With r²SCAN+rVV10, we obtain for monoclinic ZnC₄H₂O₄·2H₂O (#14) a bulk modulus B of 42 GPa. With r²SCAN+rVV10, we obtain for BaCdPF (P4/nmm) a bulk modulus B of 56 GPa.